Calculations on a neutral Si vacancy in Ta2Si (space group I4/mcm) (24-atom cell) with PBE yield an electronic DOS in a window of about ±0.4 eV centered on the Fermi energy of 0.696 states/eV per atom. With TPSS, we obtain for ZrRuP (space group Pnma) an electronic DOS in a window of about ±0.4 eV centered on the Fermi energy of 0.545 states/eV per atom. Calculations on TiCoSi (space group P-62m) with r2SCAN+rVV10 yield an electronic DOS in a window of about ±0.4 eV centered on the Fermi energy of 0.659 states/eV per atom. Calculations on TiZrN2 (space group #156) with rSCAN yield an electronic DOS in a window of about ±0.4 eV centered on the Fermi energy of 0.296 states/eV per atom. Calculations on SnSi5C4Ge2 (space group P3m1) with PW91 yield an electronic DOS in a window of about ±0.4 eV centered on the Fermi energy of 0.149 states/eV per atom. With PBE, we obtain for a neutral Sc vacancy (next to 2 C and 3 O) in Sc2CO (space group P-6m2) (32-atom cell) an electronic DOS in a window of about ±0.4 eV centered on the Fermi energy of 0.322 states/eV per atom. Calculations on neutral N in an interstitial position (N_i) in Ti2CO (space group #166) (28-atom supercell) with PBEsol yield an electronic DOS in a window of about ±0.4 eV centered on the Fermi energy of 0.336 states/eV per atom. With PBE, we obtain for a neutral O vacancy (V_O) (next to 1 Pt and 2 Ru) in PtRuO4 (space group #65) (24-atom supercell) an electronic DOS in a window of about ±0.4 eV centered on the Fermi energy of 0.519 states/eV per atom.